Calculated properties

Formula; Symmetry; Case; Theory; Remark; Result
CdAg; P-6m2; 3 + 3 superlattice; LDA; -; density of states within about 0.4 eV of the Fermi level 0.245 states/eV per atom
Co2PdPtNi2; P3m1, No. 156; superlattice with 2/2 periodicity; r²SCAN; -; "density of states within about 0.4 eV of the Fermi level 0.991 states/eV per atom; spin polarisation near the Fermi level -70.95 %; largest spin moment on one atom 2.116 μB"
fcc technetium; -; -; r²SCAN; -; "density of states within about 0.4 eV of the Fermi level 1.020 states/eV per atom; Drude plasma energy (mean over directions) 10.60 eV; resistivity times mean free path, ρλ (mean over directions) 3.546 10⁻¹⁶ Ω m²"
MgNb3; Pm-3n, No. 223; -; LAK; doubtful: the average over energy may be far from the value at the Fermi level itself, and can even change the other way; density of states within about 0.4 eV of the Fermi level 1.226 states/eV per atom
NiIr; Pmmn; 2 + 2 superlattice; PBEsol; -; density of states within about 0.4 eV of the Fermi level 1.360 states/eV per atom
Zr2Sn2S4SeTe3; Cm, No. 8; superlattice with 1/1 periodicity; r²SCAN; -; density of states within about 0.4 eV of the Fermi level 0.196 states/eV per atom
TaNb3N4; Pmm2; -; LAK; -; density of states within about 0.4 eV of the Fermi level 0.160 states/eV per atom
body-centered cubic tungsten; -; -; r2SCAN+D3(BJ)-ATM; -; density of states within about 0.4 eV of the Fermi level 0.416 states/eV per atom
HfZrN2; P-6m2; -; PBEsol; -; density of states within about 0.4 eV of the Fermi level 0.257 states/eV per atom
SrNaHg2; Fm-3m, No. 225; -; LDA; -; density of states within about 0.4 eV of the Fermi level 0.737 states/eV per atom
ZrNbHfCN2; P4/mmm, No. 123; superlattice with 1/1 periodicity; PBE; -; density of states within about 0.4 eV of the Fermi level 0.336 states/eV per atom
MoWSi2C4; P3m1; 1 + 1 superlattice; LDA; -; density of states within about 0.4 eV of the Fermi level 0.409 states/eV per atom
ZrTiN2; P4/nmm, No. 129; superlattice with 4/4 periodicity; vdW-DF-cx; -; density of states within about 0.4 eV of the Fermi level 0.382 states/eV per atom
Li2Mg2BiAs; P2_1/m, No. 11; superlattice with 2/2 periodicity; PBE; -; density of states within about 0.4 eV of the Fermi level 0.130 states/eV per atom
WGeSi; Cmcm, No. 63; -; r²SCAN; -; density of states within about 0.4 eV of the Fermi level 0.147 states/eV per atom
V2CAs MAX phase; -; -; PBEsol; -; density of states within about 0.4 eV of the Fermi level 0.572 states/eV per atom